First-principles data

| Compound | Space group | Functional | Remark | ΔHf [eV per atom] | observed |
|---|---|---|---|---|---|
| Ba3ZnO4 | Cmmm | LDA | - | -2.41 | - |
| HfTiB4 | Pmmm | WC | - | -1.06 | - |
| Pb5S4Se | C2/m | r2SCAN+rVV10 | doubtful: it includes the strain energy of another functional's geometry | -0.73 | - |
| Cd2Sn2SSe2Te | Pmm2 | LDA | doubtful: it includes the strain energy of another functional's geometry | -0.38 | - |
| Cu3VS4 | P-43m | revTPSS | - | -0.35 | - |
| As3S3O2 | I4/mmm | HSE06+D3(BJ) | - | -0.34 | - |
| AgAlSiS4 | I-4 | GGA-PBEsol | - | -0.73 | - |
| HgZnS2 | Pmn21 | HSE | - | -0.60 | - |
| TaIr2Ni | P4/mmm | r2SCAN-L | - | -0.54 | - |
| Mg2SnGeO6 | R3 | r2SCAN+D3(BJ) | doubtful: it includes the strain energy of another functional's geometry | -2.37 | - |
| Ca2TiSnO6 | Fm-3m | r²SCAN | - | -2.85 | - |
| LaCuAl3 | I4mm | r²SCAN | - | -0.52 | - |
| Ir2PdPtO8 | Immm | vdW-DF | - | -0.76 | - |
| beta-cristobalite aluminum phosphate | F-43m | r²SCAN | - | -2.84 | AlPO4 (phase not stated): formation enthalpy = -1733.8 kJ/mol (single crystal, 298 K) |
| Mg2InHf3Ir6 | Immm | PET-OMat-S (machine-learned potential) | - | -0.76 | - |
| MnNiO2 | Cmmm | r²SCAN | doubtful | -1.47 | - |
| Ti6SnPb | Amm2 | GGA-PBEsol | - | -0.24 | - |
| Sc2CF2 | P-3m1 | GGA-PBEsol | - | -2.53 | - |
| Nb3Mo2Pd | P4/mmm | PET-MAD-S 1.6 (machine-learned potential) | - | -0.18 | - |
| BaCu2SiTe3Se | Cm | LDA | doubtful: it includes the strain energy of another functional's geometry | -0.48 | - |
| SrCdZnSi2 | I-4m2 | WC | - | -0.27 | - |
| MoTi | Pm-3m | RPA@r2SCAN | - | 0.02 | - |
| Ba2GeSiN4 | I-4 | optB88-vdW | - | -1.10 | - |
| TaCoRh2 | P4/mmm | MACE-MPA-0 (machine-learned potential) | - | -0.46 | - |